First-principles data

Crystal	Case	Method	Remark	Result
a-InGaZnO4 at a low density of 5.53 g/cm³	Ga atom (neighbours O at 1.83, 1.87 and 1.95 Å; nearest metal Ga at 2.76 Å; 1.83 Å from the defect) with the most spin in its sphere at an O vacancy (charge +1; the missing O was bonded to 3 In and 1 Ga; nearest metals Ga at 1.8 Å, In at 2.3 Å, In at 2.5 Å, In at 2.7 Å and Ga at 3.3 Å)	HSE06 on r2SCAN geometries	a learned potential made the glass; this form is never the stable one in HSE06	spin-up minus spin-down s-electron count in the atomic PAW sphere 0.152 electrons; on-site p spin magnetisation within the PAW radius 0.130 electrons; local d spin magnetization in the PAW sphere 0.001 electrons
amorphous SiO2 surface at a coverage of 4.1 OH per nm²	Ta atom (in a molecule with no bond to the surface; bonded to 5 N) of intact adsorbed Ta(NMe2)5, areal coverage of 0.69 per square nanometer	PBEsol ΔSCF on r2SCAN+rVV10 geometries	not checked against measurements; one small patch, and a learned potential made the glass; the surface is metastable, as it has a lower form; at best metastable, as a reacted form is lower; less sure for a transition metal in a compound	core-level Ta 4f7/2 binding-energy shift (relative to Ta bonded to 5 N in gaseous Ta(NMe2)5) 0.04 eV